## monoclinic Cu3Pt3Ru4Ir2O24 [No. 3]
r2SCAN results
largest site-resolved magnetic moment: 1.18 μ_B
magnetic polarization J: 0.00 T
absolute DOS spin polarization at EF: 0.00 %
energy change from FM to the most stable non-FM ordering: -46 meV per magnetic atom

## monoclinic Ni9Au2O13 [No. 10]
r2SCAN results
computed VBM–CBM gap: 0.0 eV

## orthorhombic TaO(PO4) [No. 63]
r2SCAN results
net magnetic moment μ: 0.0 Bohr magnetons per atom

## tetragonal CuHg2AlSe4 [No. 82]
HSE06+D3 results
computed smallest direct gap: 0.99 eV
bandgap calculated with spin–orbit coupling (SOC): 0.90 eV
volumetric mass density: 6.92 g cm⁻³
energy relative to competing phases: 3 meV atom⁻¹